Q: What does PBE give for Zr3Ge3N8 [C2]?
A: The E_form is -0.6 eV/atom.

Q: What does GW (G₀W₀@PBE) give for indium monophosphide (InP)?
A: The theoretical VBM–CBM gap is 1.1 eV.
Experimentally, InP (F-43m) has a band gap of 1.35 eV (300 K).